Simulation summary

When an O atom (bonded to 1 Ga and 2 Zn; to 2 Ga and 1 Zn without the defect; 1.65 Å from the defect) at an O vacancy (charge +2; the missing O was bonded to 1 In, 1 Ga and 1 Zn; nearest metals Ga at 1.8 Å, Zn at 1.8 Å, In at 2.2 Å, Zn at 2.8 Å and Zn at 3.3 Å) in a-InGaZnO4 at a low density of 5.53 g/cm³ is calculated with HSE06 on r2SCAN geometries (remark: such values missed their lab check; a learned potential made the glass), the nuclear quadrupole coupling constant C_Q of ¹⁷O is 5.94 MHz.
We ran LAK on r2SCAN geometries on an O atom (bonded to 1 In, 2 Ga and 1 Zn; 3.23 Å from the defect) at an O vacancy (charge +2; the missing O was bonded to 2 In and 1 Ga; nearest metals In at 2.3 Å, In at 2.3 Å, Ga at 2.4 Å, Zn at 2.6 Å and Zn at 3.4 Å) in amorphous In-Ga-Zn oxide (In:Ga:Zn = 4:2:3) (remark: such values missed their lab check; a learned potential made the glass; the sign means little, as η is near 1) and found that its nuclear quadrupole coupling constant C_Q of ¹⁷O is 1.91 MHz.
When an O atom (bonded to 2 In and 2 Zn; 3.29 Å from the defect) at interstitial H (charge -1; as a hydroxyl; nearest metals Zn at 2.4 Å, Zn at 2.4 Å, Zn at 2.6 Å, In at 2.6 Å and In at 2.7 Å) in amorphous InGaZnO_x (In/Ga/Zn molar ratio 3/1/2) is calculated with LAK on r2SCAN geometries (remark: such values missed their lab check; a learned potential made the glass; it may ionize in a larger cell; metals trap two of the electrons, and in HSE06 such forms are almost never as stable as charge +1), the nuclear quadrupole coupling constant C_Q of ¹⁷O is 3.08 MHz.
When an O atom (bonded to 4 In; 3.29 Å from the defect) at an O vacancy holding one H (charge +1; as H on metal; the missing O was bonded to 2 In and 1 Zn; nearest metals In at 1.9 Å, In at 2.2 Å, Zn at 3.0 Å, Ga at 3.2 Å and In at 3.7 Å) in amorphous In-Ga-Zn oxide (In:Ga:Zn = 3:1:1) is calculated with HSE06 on r2SCAN geometries (remark: such values missed their lab check; a learned potential made the glass; includes a lasting rearrangement of the glass), the nuclear quadrupole coupling constant C_Q of ¹⁷O is 1.86 MHz.
We ran HSE06 on r2SCAN geometries on an O atom (bonded to 1 In and 3 Zn; 3.49 Å from the defect) at interstitial H (charge +1; as a hydroxyl; nearest metals Zn at 2.5 Å, Zn at 2.6 Å, In at 2.6 Å, In at 2.6 Å and Zn at 2.8 Å) in amorphous indium-zinc oxide (1:2 In:Zn) (remark: such values missed their lab check; a learned potential made the glass) and found that its nuclear quadrupole coupling constant C_Q of ¹⁷O is -2.06 MHz.
We ran HSE06 on r2SCAN geometries on an O atom (bonded to 1 In, 1 Ga and 1 Zn; 2.76 Å from the defect) at interstitial H (charge +1; as a hydroxyl; nearest metals Zn at 2.4 Å, Zn at 2.4 Å, In at 2.7 Å, In at 3.4 Å and Ga at 3.5 Å) in amorphous InGaZnO_x (In/Ga/Zn molar ratio 2/2/1) (remark: such values missed their lab check; a learned potential made the glass) and found that its nuclear quadrupole coupling constant C_Q of ¹⁷O is 5.08 MHz.
When an O atom (bonded to 1 In, 1 Ga and 1 Zn; 2.98 Å from the defect) at interstitial H (charge -1; as a hydroxyl; nearest metals Ga at 2.4 Å, Zn at 2.7 Å, Ga at 2.9 Å, In at 3.1 Å and In at 3.2 Å) in amorphous InGaZnO_x (In/Ga/Zn molar ratio 1/3/2) is calculated with LAK on r2SCAN geometries (remark: such values missed their lab check; a learned potential made the glass; metals trap two of the electrons, and in HSE06 such forms are almost never as stable as charge +1; includes a lasting rearrangement of the glass), the nuclear quadrupole coupling constant C_Q of ¹⁷O is 4.81 MHz.
When an O atom (bonded to 4 In; 2.97 Å from the defect) at interstitial H (charge -1; as a hydroxyl; nearest metals Zn at 2.5 Å, In at 2.6 Å, In at 2.7 Å, In at 3.4 Å and In at 3.6 Å) in amorphous InGaZnO_x (In/Ga/Zn molar ratio 10/1/1) is calculated with HSE06 on r2SCAN geometries (remark: such values missed their lab check; a learned potential made the glass; it may ionize in a larger cell; metals trap two of the electrons, and in HSE06 such forms are almost never as stable as charge +1; includes a lasting rearrangement of the glass), the nuclear quadrupole coupling constant C_Q of ¹⁷O is -2.55 MHz.